{"formula": "S out-diffusion at Si-terminated TaSi2(10-12)", "case": "1.0 S atoms/nm², from the lowest-energy site at a depth of 2.15–4.3 Å to the lowest-energy site within 2.15 Å below the surface", "xc": "BEEF-vdW on rescaled rev-vdW-DF2 geometries", "remark": "not checked against measurements; a host atom moved far off its site; metastable, as a structure with a displaced host atom lies over 1 eV lower; the saddle leads to a state with a displaced host atom; not the effective barrier, as the route passes a lower minimum that would trap the atom", "saddle-point energy relative to the initial site, ZPE not included [eV]": 0.09}
{"formula": "inward diffusion of P at the Co/Si-terminated CoSi2(110) surface", "case": "1.2 P atoms/nm², from its most stable site up to 2.15 Å deep to that 2.15 to 4.3 Å deep", "xc": "rev-vdW-DF2", "remark": "not checked against measurements; the saddle leads to a state with a displaced host atom; not the effective barrier, as the route passes a lower minimum that would trap the atom", "saddle-point energy relative to the initial site, ZPE not included [eV]": 0.08}
{"formula": "outward O diffusion at Ir(111)", "case": "5.2 O/nm² adlayer (3/cell), weakest-bound atom, 2.15–4.3 Å deep → subsurface ≤ 2.15 Å deep, most stable site of each range, rest on the surface", "xc": "rev-vdW-DF2", "remark": "not checked against measurements; not the effective barrier, as the route passes a lower minimum that would trap the atom", "saddle-point energy relative to the initial site, ZPE not included [eV]": 1.85}
{"formula": "upward diffusion of subsurface oxygen at the Si/Ti-terminated (210) facet of TiSi", "case": "axes b < c < a, the most weakly bound atom of an adsorbed layer of 5.1 O atoms/nm² (5 per cell), with the others left on the surface, from its most stable site 2.15 to 4.3 Å deep to that up to 2.15 Å deep", "xc": "RPBE on rescaled rev-vdW-DF2 geometries", "remark": "not checked against measurements; not the effective barrier, as the route passes a lower minimum that would trap the atom", "saddle-point energy relative to the initial site, ZPE not included [eV]": 0.61}
{"formula": "outward diffusion of C at the Al-terminated NiAl(100) surface", "case": "1.5 C atoms/nm², from its most stable site up to 2.15 Å deep to that on the surface", "xc": "RPBE on rescaled rev-vdW-DF2 geometries", "remark": "not checked against measurements; a host atom moved far off its site; metastable, as a structure with a displaced host atom lies lower; a lower minimum on the inner side makes the barrier from there higher; the saddle leads to a state with a displaced host atom; not the effective barrier, as the route passes a lower minimum that would trap the atom", "saddle-point energy relative to the initial site, ZPE not included [eV]": 0.00}
{"formula": "upward diffusion of subsurface chlorine at the Al/Rh-terminated (110) facet of RhAl", "case": "chlorine at 1.3 atoms/nm², subsurface-to-surface, from the lowest-energy site 2.15–4.3 Å deep to the lowest-energy surface site", "xc": "RPBE on rescaled rev-vdW-DF2 geometries", "remark": "not checked against measurements; the saddle leads to a state with a displaced host atom; not the effective barrier, as the route passes a lower minimum that would trap the atom", "saddle-point energy relative to the initial site, ZPE not included [eV]": 0.02}